* monoclinic Ti2Si2O7 (space group C2/m): HSE06 volume 11.0 Å³ per atom
* ZnSc2O4 (space group Fd-3m): DD-r2SCANH with spin-orbit coupling Eg^dir − Eg (DD-r2SCANH) 0.00 eV
* chalcopyrite BeSnP2: AMSET without the carriers' screening of phonons (r2SCAN's bands fitted to HSE06's, with spin-orbit coupling) ratio of POP to total scattering rate for holes in the pristine crystal at T = 900 K 87 %, AMSET peak σS² along the most favorable axis divided by σS² along the least favorable axis at equal p-type doping and 900 K 1.0, (S²σ)_max for hole doping along the highest-PF axis (AMSET, T = 900 K) 61.5 μW/(cm K²), p-type conductivity at p = 10¹⁹ cm⁻³ and 900 K (AMSET) 72 S/cm, AMSET-calculated mobility at 900 K for a hole concentration of 10¹⁹ cm⁻³ 45 cm² V⁻¹ s⁻¹
* CaGe4O9 (space group C2): Boltzmann equation in r2SCAN coherence fraction κC/(κP + κC) at room temperature from r2SCAN BTE calculations 8.66 %, highest-to-lowest directional ratio of lattice thermal conductivity κl at room temperature obtained by solving the BTE with r2SCAN force constants 2.45, smallest eigenvalue of the κL tensor at room temperature (r2SCAN-BTE) 3.14 W/(m K), mean phonon Γ/ω at room temperature (r2SCAN BTE) 1.92 %, orientation-averaged phonon thermal conductivity at room temperature from r²SCAN Boltzmann transport calculations 4.74 W/(m K), direction-averaged κL (r2SCAN, 300 K, 20 nm grains) 2.46 W/(m K)
* monoclinic Ag2CdGeTe2Se2 (space group C2): r2SCAN volume 29.3 Å³ per atom
* V2Al (space group Fmmm): r2SCAN shear modulus of elasticity 74 GPa, tensile modulus 183 GPa
* trigonal CdSe (space group P3_221): r2SCAN's bands fitted to HSE06's (with spin-orbit coupling) bandgap of the input band structure (HSE06 with spin-orbit coupling, negative if the bands overlap) 1.28 eV
* monoclinic BaSiP2 (space group C2/c): r2SCAN's bands fitted to HSE06's (with spin-orbit coupling) HSE06 band gap of the underlying bands, including spin–orbit coupling 1.42 eV